{"formula": "NH2⁺ + Sn(NH2)3 + 2e⁻ fragmentation channel of gas-phase Sn(NH2)4 under electron impact", "xc": "ωB97M-V//ωB97X-D3(BJ)", "remark": "not checked against measurements", "thermochemical threshold at 0 K [eV]": 14.25}
{"formula": "unsupported (111) nanosheet comprising 3 cationic layers of orthorhombic Pca21-HfO2", "case": "polar c axis, optimized in-plane lattice constants, as-cut surface areas used, unpassivated", "xc": "PBEsol on r2SCAN+rVV10 geometries", "remark": "not checked against measurements", "ΔE_bulk of the parent phase relative to the m-phase (P21/c) [meV per cation]": 60.0, "E_vac at the face with positive polarisation charge referenced to E_vac at the face with negative polarisation charge [eV]": -1.27}